{"formula": "TlCrBr4", "sg": "C2/c", "xc": "r2SCAN+U+rVV10", "mean Bader charge on thallium atoms [e]": 0.71, "mean Bader charge on chromium atoms [e]": 1.49, "mean Bader charge on bromine atoms [e]": -0.55}
{"formula": "Ti2MnPt", "sg": "P4/mmm", "xc": "DFT-r2SCAN", "Ti 3d electron count per atom (filled states)": 2.9, "titanium 3d band centre (filled states only, Fermi level at zero) [eV]": -2.12, "Mn 3d electron count per atom (filled states)": 5.8, "manganese 3d band centre (filled states only, Fermi level at zero) [eV]": -2.22, "Pt 5d electron count per atom (filled states)": 8.9, "platinum 5d band centre (filled states only, Fermi level at zero) [eV]": -4.53}
{"formula": "MnPd14Au", "sg": "P4/mmm, #123", "xc": "DFT-r2SCAN", "net magnetic moment μ [μB/atom]": 0.55}
{"formula": "KNaWF6", "sg": "P-31c, #163", "xc": "DFT-HSE06", "theoretical band gap [eV]": 2.08}
{"formula": "PdBiSb", "sg": "P2_13, #198", "xc": "DFT-r2SCAN", "intensity reflection coefficient at 450 nm [%]": 66, "intensity reflection coefficient at 550 nm [%]": 66, "intensity reflection coefficient at 633 nm [%]": 67, "intensity reflection coefficient at 650 nm [%]": 66}
{"formula": "CeCoFe2O6", "sg": "Pnn2, #34", "xc": "r2SCAN+U", "m(Ce) [Bohr magnetons]": 0.03, "m(Co) [Bohr magnetons]": 2.56}
{"formula": "PbYCuS3", "sg": "Pnma, #62", "xc": "DFT-r2SCAN", "S 3p electron count per atom (filled states)": 4.8, "mean energy of the filled sulfur 3p states measured from the valence band edge [eV]": -2.90}
{"formula": "Sr3GaN3", "sg": "Pnma, #62", "xc": "DFT-r2SCAN", "electric field gradient Vzz at Ga [×10²¹ V/m²]": -5.85, "asymmetry parameter of the electric field gradient at Ga": 0.06, "magnitude of the Ga quadrupole coupling constant [MHz]": 24.2, "highest-frequency Ga NQR line [MHz]": 12.1}
{"formula": "SnSbO4", "sg": "Cmmm", "xc": "DFT-r2SCAN", "hole effective mass along the b axis [m0]": 0.30, "mh* (∥ c) [m0]": 0.64, "hole effective mass along the a axis [m0]": 14}
{"formula": "LiTlTcF6", "sg": "P-31c", "xc": "DFT-r2SCAN", "Tl 6s electron count per atom (filled states)": 1.9, "mean energy of the filled thallium 6s states measured from the valence band edge [eV]": -2.37, "Tl 6p electron count per atom (filled states)": 0.3, "mean energy of the filled thallium 6p states measured from the valence band edge [eV]": -4.42, "Tc 4d electron count per atom (filled states)": 4.5, "mean energy of the filled technetium 4d states measured from the valence band edge [eV]": -3.28}
{"formula": "Sc2Rh5ZnGe2", "sg": "P4/mbm, #127", "xc": "DFT-r2SCAN", "Sc 3d electron count per atom (filled states)": 1.7, "scandium 3d band centre (filled states only, Fermi level at zero) [eV]": -2.69, "Rh 4d electron count per atom (filled states)": 8.5, "rhodium 4d band centre (filled states only, Fermi level at zero) [eV]": -2.81, "Zn 3d electron count per atom (filled states)": 9.9, "zinc 3d band centre (filled states only, Fermi level at zero) [eV]": -7.07}
{"formula": "Pd6AuH3", "sg": "P1", "xc": "DFT-r2SCAN", "PDOS(EF) of palladium 4d orbitals per eV per atom of Pd": 0.33, "PDOS(EF) of gold 5d orbitals per eV per atom of Au": 0.12, "PDOS(EF) of hydrogen 1s orbitals per eV per atom of H": 0.049}
{"formula": "ordered W0.75Mo0.25", "sg": "Immm, #71", "xc": "DFT-r2SCAN", "bulk resistivity times mean free path along the axis where the product is largest [×10⁻¹⁶ Ω m²]": 8.72}
{"formula": "LiBaB9O15", "sg": "R3c, #161", "xc": "DFT-r2SCAN", "avg. Bader vol. (Li) [Å3]": 3.5, "avg. Bader vol. (Ba) [Å3]": 25.1, "avg. Bader vol. (B) [Å3]": 1.5, "avg. Bader vol. (O) [Å3]": 16.5}
{"formula": "C16H14Cl2N4OZn", "sg": "P-1, #2", "xc": "DFT-HSE06", "theoretical band gap [eV]": 4.47}
{"formula": "SrAgSeBr", "sg": "R-3m", "xc": "r2SCAN+rVV10 shifted to the HSE06 gap", "ordinary index no at 589 nm (E ⊥ c)": 2.35, "refractive index along the c axis at 589 nm": 2.28}